Calculated properties

According to OFR2, calcium substituting for strontium in SrMg11Pt (No. 12) (1 in every 4 substituted) has a near-Fermi-level density of states (DOS, window half-width ≈ 0.4 eV) of 0.489 states/eV per atom.
At the r2SCAN+SOC level, iron substituting for nickel in PdNi2Ge4 (No. 166) (1 in every 8 substituted) shows a near-Fermi-level density of states (DOS, window half-width ≈ 0.4 eV) of 0.369 states/eV per atom.
At the DFT (r2SCAN) level, copper substituting for rhodium (next to 7 Mg, 6 Rh and 1 V) in Mg3VRh4 (No. 166) (1 in every 16 substituted) shows a near-Fermi-level density of states (DOS, window half-width ≈ 0.4 eV) of 0.428 states/eV per atom.
At the hybrid DFT (HSE06) level, a neutral Au-on-Pt antisite (next to 2 Au and 10 Pt) in Pt3Au (Pmmm) (32-atom cell) shows a near-Fermi-level density of states (DOS, window half-width ≈ 0.4 eV) of 0.829 states/eV per atom.